Calculated properties

MoO6Te in No. 148 was studied in r2SCAN+U, where its net magnetic moment μ equals 0.00 μB/atom.
Ge4HeTi12 in No. 2 (spin polarization neglected) was studied in r²SCAN, where its mean atomic volume equals 16.0 Å^3/atom.